Simulation summary

Task: estimate the ωB97M-V//ωB97X-D3(BJ) result for the electron-induced fragmentation of a free Ir(OAc)3 molecule into Ir(OAc)2 + OAc⁺ + 2e⁻ with the ion in a rearranged structure (remark: not checked against measurements).
Answer: 0 K thermochemical threshold energy 11.06 eV

Q: What does r2SCAN+rVV10 give for pseudomorphic Cu on Nb(110) (2 monolayers)?
A: The E_vac − EF is 4.38 eV, the shortest bond from the contact layer to a substrate Nb atom is 2.64 Å, the q_Bader per atom (first layer) is -0.30 e, the absolute Hirshfeld spin moment per atom of the top layer is 0.00 Bohr magnetons and the d-band centre of the outermost atomic layer, referenced to the Fermi energy is -2.17 eV.